Calculated properties

Task: estimate the PBEsol+SOC result for MnZnO₂ (P-4m2) (remark: doubtful: it includes the strain energy of another functional's geometry).
Answer: enthalpy of mixing ΔH_mix from the F-43m end members ZnO and MnO -26.54 meV/atom